We ran DFT-PBEsol on a (110)-oriented V₃W surface (Fm-3m, No. 225) (thickness t = 4.3 Å) and found that its surface energy is 3.0 J/m2. When the point defect Pd(Cu) in BaCuSi (P-6m2, No. 187) (1-in-12 replacement) is calculated with DFT-r2SCAN, the substitution energy is -0.9 eV. When Co₂PtTe₆ (P-31m, No. 162) is calculated with HSE03, the computed band gap is 0.0 eV. When the neutral point defect v(As) in Ga₂NAs (R3m, No. 160) (28-site supercell, all Δμ = 0 relative to the elemental phases) is calculated with DFT (LDA) (remark: doubtful: it includes the strain energy of another functional's geometry), the defect formation energy is 0.5 eV.